Computed values

| crystal | symmetry | case | method | theoretical bandgap [eV] |
|---|---|---|---|---|
| monoclinic Se<sub>10</sub>Sn<sub>2</sub>TaTi<sub>2</sub> | C2/m, no. 12 | free-standing 2D crystal, layer count 1 | HSE06+D3(BJ) | 0.00 |
| pyrochlore Lu<sub>2</sub>O<sub>7</sub>Ti<sub>2</sub> | - | - | optB88-vdW | 2.62 |
| rhombohedral Br<sub>2</sub>Cd | R-3m, no. 166 | free-standing 2D crystal, 2L | HSE12s | 4.45 |
| monoclinic Ag<sub>2</sub>Ca<sub>4</sub>Sr | P2<sub>1</sub>/m, no. 11 | - | DFT (r2SCAN) | 0.00 |
| (110) tetragonal HfRh<sub>5</sub>Y<sub>4</sub> surface | P4/mmm, no. 123 | film 9.4 angstroms in thickness | hybrid DFT (HSE06) | 0.00 |
| (11-20) rhombohedral CoCuPt<sub>2</sub> surface | R3m, no. 160 | film 6.7 angstroms in thickness | DFT (r2SCAN) | 0.00 |
| Ta5Pd | P4/mmm | (110) surface, 9.3 Å film | hybrid DFT (HSE06) | 0.00 |
| monoclinic Cd<sub>2</sub>Mg<sub>6</sub>S<sub>3</sub>Te<sub>9</sub>Zn<sub>4</sub> | Pm, no. 6 | - | DFT (r2SCAN) | 0.81 |